{"formula": "Pd in place of one Rh atom in the top plane of the Rh(111) surface", "xc": "rev-vdW-DF2", "Pd height above the topmost atoms of the clean surface [angstrom]": 0.12, "Pd displacement from the ideal lattice site [angstrom]": 0.12, "distance from the palladium atom to its nearest rhodium neighbor [angstrom]": 2.72, "Bader effective charge of Pd [e]": -0.13, "maximum host-atom displacement Δr_max [angstrom]": 0.03}
{"formula": "Pd substituting for one Ni atom at a depth of 1.6 Å in Ni/Si-terminated NiSi(010)", "case": "axes b < a < c", "xc": "rev-vdW-DF2", "Pd height above the topmost atoms of the clean surface [angstrom]": -1.56, "Pd displacement from the ideal lattice site [angstrom]": 0.08, "distance from the palladium atom to its nearest silicon neighbor [angstrom]": 2.37, "distance from the palladium atom to its nearest nickel neighbor [angstrom]": 2.67, "Bader effective charge of Pd [e]": -0.91, "maximum host-atom displacement Δr_max [angstrom]": 0.17}